Q: What does HSE06 on r²SCAN geometries give for a Ga atom (neighbours O at 1.84, 1.89 and 1.89 Å; H at 1.60 Å; nearest metal Zn at 2.84 Å; 1.6 Å from the defect) at an O vacancy holding one H (charge 0; as H on metal; the missing O was bonded to 2 Ga and 2 Zn; nearest metals Ga at 1.7 Å, Ga at 1.9 Å, Zn at 2.2 Å, Zn at 2.4 Å and Zn at 3.5 Å) in a-GaZnO (Ga:Zn = 1:1) (remark: not checked against measurements; a learned potential made the glass; this method's Ga and In couplings were 30 to 70% too small in two measured radicals; the isotropic part lacks core polarization; this form is never the stable one in HSE06)?
A: The isotropic ⁶⁹Ga hyperfine coupling is 289 MHz, the principal ⁶⁹Ga hyperfine value (smallest in size) is 275 MHz, the principal ⁶⁹Ga hyperfine value (middle in size) is 276 MHz and the principal ⁶⁹Ga hyperfine value (largest in size) is 317 MHz.